Computed values

formula	space group	system	method	remark	result
La2 O4	C2/m	conduction-band electrons	r2SCAN+SOC	-	thermopower S with 1e+18 carriers/cm³ at room temperature -568 μV K⁻¹; thermopower S with 1e+19 carriers/cm³ at room temperature -372 μV K⁻¹; thermopower S with 1e+20 carriers/cm³ at room temperature -189 μV K⁻¹; thermopower S with 1e+21 carriers/cm³ at room temperature -67 μV K⁻¹
barium indium phosphide (BaIn2P2)	P21/m	at a temperature of 600 K	r2SCAN+rVV10	-	median heat-carrier speed in the most thermally conductive direction 1.4 km/s; median phonon lifetime (heat-carrying modes, κ_max direction) 7.6 ps
half-Heusler TiRhBi	-	conduction-band electrons	r2SCAN+SOC	The undoped crystal's own electrons and holes change the coefficient by 10 μV/K or more up to 10¹⁸ per cm³ at 600 K and up to 10¹⁹ at 900 K, and the second set's often at heavier doping and lower temperature too. Those values, of which some even have their sign reversed, hang on the gap, and on giving electrons and holes the same relaxation time	thermopower S with 1e+18 carriers/cm³ at room temperature -650 μV K⁻¹; thermopower S with 1e+19 carriers/cm³ at room temperature -454 μV K⁻¹; thermopower S with 1e+20 carriers/cm³ at room temperature -276 μV K⁻¹; thermopower S with 1e+21 carriers/cm³ at room temperature -159 μV K⁻¹
lanthanum aluminum oxide (LaAl3O6)	C2/c	hole transport	HSE06+SOC	-	thermopower S with 1e+18 carriers/cm³ at 600 K 731 μV K⁻¹; thermopower S with 1e+19 carriers/cm³ at 600 K 532 μV K⁻¹; thermopower S with 1e+20 carriers/cm³ at 600 K 336 μV K⁻¹; thermopower S with 1e+21 carriers/cm³ at 600 K 149 μV K⁻¹
Sr3CaTe4	Cmmm	electrons	HSE06+SOC	-	maximum PF/τ at room temperature 9.9 ×10¹⁰ W/(m K² s); maximum PF/τ at 600 K 28 ×10¹⁰ W/(m K² s); maximum PF/τ at 900 K 50 ×10¹⁰ W/(m K² s)
Ga2SeS2	I41md	-	r2SCAN+rVV10	-	F_vib(50 K) 38 meV per atom; F_vib(100 K) 34 meV per atom; F_vib(200 K) 16 meV per atom; F_vib(298 K) -12 meV per atom; F_vib(600 K) -138 meV per atom; F_vib(1000 K) -364 meV per atom
Cd3 Na2 O14 P4	P-1	hole transport	r2SCAN+SOC	The holes are so heavy that they may hop rather than move in bands, which the calculation assumes	thermopower S with 1e+18 carriers/cm³ at 900 K 828 μV K⁻¹; thermopower S with 1e+19 carriers/cm³ at 900 K 630 μV K⁻¹; thermopower S with 1e+20 carriers/cm³ at 900 K 432 μV K⁻¹; thermopower S with 1e+21 carriers/cm³ at 900 K 235 μV K⁻¹
Gd3InO6	R-3	-	DFT-r2SCAN	-	sum of the 0 K compliance matrix elements S11 and S12 5.40 1/TPa; compliance coefficient S13 (0 K) -3.42 1/TPa; compliance coefficient S33 (0 K) 9.87 1/TPa